Computed values

Crystal  Case  Functional  Remark  Result
F/α-cristobalite SiO2(101) at a coverage of 4.9 nm⁻²  etch step (*O)2SiF2 + HF(g) + HF(g) → (*O)SiF3 + *OH + HF(g) (HF breaking the Si-O back bond, with a second HF as the proton's relay; once the site has reacted with 1 HF), 1.63 nm² cell  RPBE//r2SCAN+rVV10  r2SCAN+rVV10 missed its lab check on barriers  activation barrier (from the adsorbed state) 1.33 eV; transition-state energy (relative to the separated reactants) 1.20 eV; reverse barrier (from the adsorbed products) 1.07 eV
Si0.5Ge0.5(100)-(2×1), with one H on each dimer atom  reaction Si-H* + HfCl4 → Si-HfCl3* + HCl (ligand exchange on a hydrogen-ended surface), 1.22 nm² cell  r2SCAN+rVV10  not checked against measurements; one random arrangement of the alloy  activation barrier (from the adsorbed state) 1.66 eV; transition-state energy (relative to the separated reactants) 1.19 eV; reverse barrier (from the adsorbed products) 0.21 eV; overall barrier (largest rise from any state to a later one, desorption included) 1.88 eV